Simulation summary

hexagonal zinc(II) sulfide (P63/mmc) | PBE+D3(BJ) | energy relative to the zinc blende structure: 274.9 meV/atom
rock-salt boron nitride | GFN1-xTB (tight binding) | energy relative to the zinc blende structure: 1812 meV/atom
6H-silicon carbide (P63mc), initial structure: P63mc | GFN1-xTB (tight binding) | energy relative to the zinc blende structure: 14.24 meV/atom